Computed values

Compound & System & Theory & Remark & ΔE$_{rxn}$ (separated products) [eV] & Reaction energy to the adsorbed products, before desorption [eV] & Desorption energy of the gaseous product [eV] \\
\hline
low-cristobalite SiO$_{2}$(101) with 4.9 single silanol groups per square nanometre & reaction O-Hf(MeCp)2(OMe)* → O-HfH(MeCp)2* + H2C=O (β-hydride elimination; following O-H* + Hf(MeCp)2Me(OMe) → O-Hf(MeCp)2(OMe)* + CH4; the grafted Hf is bonded to one O of the surface), 1.63 nm² surface cell & ωB97M-V//r²SCAN+rVV10 & not checked against measurements & 2.54 & 2.30 & 0.24 \\